Crystal  Method  Remark  Result
a-Hf₀.₅Sr₀.₅O₁.₂₉N₀.₁₄/GaN gate stack  r2SCAN with hybrid band edges  a learned potential made the glass  hole barrier from the semiconductor into the insulator -0.39 eV
a-Al₂O₃ with an IrSi₃ metal gate  r2SCAN with HSE06 band edges  a learned potential made the glass; doubtful  p-type SBH 4.24 eV
Ru3Sc on amorphous ZrO2  r2SCAN with HSE06 band edges  a learned potential made the glass; doubtful  p-type SBH 4.033 eV
ML BiOCl/Pt(110) interface  r2SCAN+rVV10 with HSE06 band edges  this method failed a lab check: a barrier's change between two contacts, against spectra  p-type SBH 3.374 eV
amorphous Al0.8Ca0.2O0.85N0.37 on 4H-SiC  r2SCAN with hybrid band edges  a learned potential made the glass  hole barrier from the semiconductor into the insulator 1.251 eV
C2/m Nb6C5(110) on R-3m Bi2Se3(0001)  r2SCAN+rVV10 with HSE06 band edges  this method failed a lab check: a barrier's change between two metals on one substrate  p-type SBH 0.77 eV
a-Al₂O₃ with a crystalline Rh metal gate, with 4.5 interfacial O atoms per nm²  r2SCAN with HSE06 band edges  a learned potential made the glass; doubtful  p-type SBH 2.663 eV
a-Nb₀.₇Hf₀.₃O₂.₀₁N₀.₂₂/GaN gate stack  r2SCAN with hybrid band edges  a learned potential made the glass  hole barrier from the semiconductor into the insulator 0.467 eV
a-HfO₂ with a crystalline AlRe metal gate, with 2 interfacial O atoms per nm²  r2SCAN with HSE06 band edges  a learned potential made the glass; doubtful  p-type SBH 3.959 eV
a-ZrO₂ with a TaTi metal gate  r2SCAN with HSE06 band edges  a learned potential made the glass; doubtful  p-type SBH 4.079 eV
a-ZrO₂ with a Ta₃Fe metal gate  r2SCAN with HSE06 band edges  a learned potential made the glass; doubtful  p-type SBH 4.009 eV
a-Al₂O₃ with a Pb₃Pt metal gate  r2SCAN with HSE06 band edges  a learned potential made the glass; doubtful  p-type SBH 4.307 eV